Calculated properties

* trigonal HfSnS2Te2 [P3m1, #156], -1% biaxial strain in the (0001) plane: PBE+D3(BJ) density of states N(E) averaged over approximately EF ± 0.2 eV 0.306 states/eV per atom, elastic strain energy 1.624 meV per atom, mean in-plane normal stress in the tension-positive convention -1.010 GPa
* HfVS4, sheet: PBEsol density of states N(E) averaged over approximately EF ± 0.2 eV 0.470 states/eV per atom, spin polarization ratio near the Fermi energy 80.80 %, maximum local spin moment 0.964 Bohr magnetons
* ordered TiTe1.5S0.5, ultrathin sheet, on the lattice of Mo2Te3S: PW91 density of states N(E) averaged over approximately EF ± 0.2 eV 0.770 states/eV per atom
* orthorhombic PbNi2O3 [Cmmm, #65], at 6 GPa: LDA density of states N(E) averaged over approximately EF ± 0.2 eV 0.686 states/eV per atom, spin polarization ratio near the Fermi energy -19.21 %, maximum local spin moment 0.156 Bohr magnetons
* AuAgSn3 [C2], +4.5% uniaxial strain along [100]: PBEsol density of states N(E) averaged over approximately EF ± 0.2 eV 0.385 states/eV per atom, elastic strain energy 4.221 meV per atom, uniaxial tensile stress (negative in compression) 1.022 GPa
* rhombohedral CaCeFe2O6 [R32, #155]: PBEsol (remark: doubtful) density of states N(E) averaged over approximately EF ± 0.2 eV 0.846 states/eV per atom, spin polarization ratio near the Fermi energy -68.48 %
* monoclinic Ti2WSi2Ge4 [C2, #5], +1.6% uniaxial strain along [010]: PBEsol density of states N(E) averaged over approximately EF ± 0.2 eV 0.307 states/eV per atom, elastic strain energy 3.213 meV per atom, uniaxial tensile stress (negative in compression) 4.385 GPa
* epsilon-Ti2N [P42/mnm], -0.8% biaxial strain in the (001) plane: optB88-vdW density of states N(E) averaged over approximately EF ± 0.2 eV 0.501 states/eV per atom